Simulation summary

Q: What does LDA give for the (010) surface of SnSi2Ge3 (Imm2) (6.1 Å film, hydrogen-capped)?
A: The valence band maximum below the vacuum level is 4.14 eV.

Q: What does PBE give for the (010) face of SiC (Cm) (7.0 Å film)?
A: The electronic DOS in a window of about ±0.2 eV centered on the Fermi energy is 0.178 states/eV per atom.

Q: What does rigid-ion Morse (force field) give for the (001) surface of SrNiO2 (Cmcm) (3.7 Å film)?
A: The E_surf is 1.01 J m-2.

Q: What does HSE06 give for P substituting for Ge in zinc-blende GeC (F-43m) (1 in 16) (remark: doubtful)?
A: The net spin magnetization integrated over the cell is 0.250 μB and the largest atomic spin magnetic moment is 0.010 μB.

Experimentally, SnO2 (P42/mnm) has an electron affinity of 4.8 eV.
Task: estimate the PBE+D3(BJ) result for the (100) surface of rutile SnO2 (P42/mnm) (12.0 Å film).
Answer: electron affinity χ 6.65 eV

Q: What does PBEsol give for the (110) surface of Ti2CN (P4/mmm) (4.3 Å film) (remark: doubtful: it includes the strain energy of another functional's geometry)?
A: The E_surf is 1.82 J m-2.

Task: estimate the r²SCAN result for the (001) face of fcc Ni (15.8 Å film).
Answer: density of states at the Fermi energy 1.193 states/eV per atom, spin polarization P close to the Fermi level -77.48 % and largest atomic spin magnetic moment 0.864 μB

Q: What does PBEsol give for the (11-20) surface of Ga3AlP3As (R3m) (9.7 Å film)?
A: The valence band maximum below the vacuum level is 5.30 eV.